TaO(PO4) (Imm2) by r2SCAN -> G 91.8 GPa, Young modulus 234 GPa
VYBa2O6 (No. 225) by r2SCAN -> G 84 GPa, Young modulus 214 GPa
TlCuZrSe3 (Cmcm) by r2SCAN+rVV10 -> G 26 GPa, Young modulus 66 GPa
ZrSc2MgN4 (No. 123) by r2SCAN -> G 149 GPa, Young modulus 361 GPa
Hf4C2NCl2 (No. 164) by r2SCAN+D4 -> G 44 GPa, Young modulus 112 GPa
w-BN (P63mc) by r2SCAN+rVV10 -> G 406 GPa, Young modulus 907 GPa [observed: BN (cubic, F-43m): shear modulus = 405 GPa (polycrystal, 298 K, binderless sintered, grain size 2-12 um); BN (hexagonal, P63/mmc): Young's modulus = 84 GPa (ceramic)]
Ba2TlBi2 (Immm) by r2SCAN -> G 16 GPa, Young modulus 40 GPa
Pt5Si3 (No. 12) by r2SCAN -> G 60 GPa, Young modulus 160 GPa
WBiSbO6 (No. 29) by r2SCAN+rVV10 -> G 52 GPa, Young modulus 121 GPa
V6Ti4TlCsO24 (No. 4) by r2SCAN+U -> G 43 GPa, Young modulus 108 GPa
NbAgO3 (No. 12) by r2SCAN -> G 22 GPa, Young modulus 59 GPa
AlTi4SiN2 (No. 187) by r2SCAN -> G 126 GPa, Young modulus 307 GPa
Y5LaCa2Te8 (No. 12) by r2SCAN+rVV10 -> G 30 GPa, Young modulus 77 GPa
Bi6SnPbLiNa (No. 11) by r2SCAN+rVV10 -> G 12 GPa, Young modulus 32 GPa
Cs2BaPbCl6 (P21/c) by r2SCAN+rVV10 -> G 6.2 GPa, Young modulus 16.8 GPa
Ga7InLi8Te16 (No. 1) by r2SCAN+rVV10 -> G 14 GPa, Young modulus 36 GPa
CaY6Bi2MgSe6 (Fm-3m) by r2SCAN+rVV10 -> G 40 GPa, Young modulus 101 GPa
WHgSe2 (No. 187) by r2SCAN+rVV10 -> G 22 GPa, Young modulus 57 GPa
NiPdO3 (C2/m) by r2SCAN+U -> G 61 GPa, Young modulus 155 GPa
Fe4CoAlSi4 (R3m) by r2SCAN -> G 135 GPa, Young modulus 342 GPa
Sn3Ge4Si (No. 121) by r2SCAN+rVV10 -> G 42 GPa, Young modulus 103 GPa
Fe2KAs2 (No. 139) by r2SCAN -> G 22.9 GPa, Young modulus 56.8 GPa
V3W (Fm-3m) by r2SCAN -> G 57 GPa, Young modulus 156 GPa
Cd2K2Te3 (No. 92) by r2SCAN+rVV10 -> G 10 GPa, Young modulus 25 GPa
Cu2CdPtO4 (C2/m) by r2SCAN+rVV10 -> G 35 GPa, Young modulus 96 GPa
Al2B (No. 164) by LDA -> G 63 GPa, Young modulus 159 GPa
Be3TiO5 (P21) by r2SCAN -> G 100 GPa, Young modulus 248 GPa
PdAlSi (F-43m) by r2SCAN -> G 34 GPa, Young modulus 93 GPa
Sn2Cd2SbP3 (No. 5) by r2SCAN+rVV10 -> G 27 GPa, Young modulus 71 GPa
Cd2Ca3Sr (No. 191) by r2SCAN -> G 7 GPa, Young modulus 20 GPa
Bi6Ba5O18 (No. 146) by r2SCAN -> G 55 GPa, Young modulus 140 GPa
HfTe2 (No. 166) by r2SCAN+D4 -> G 13 GPa, Young modulus 33 GPa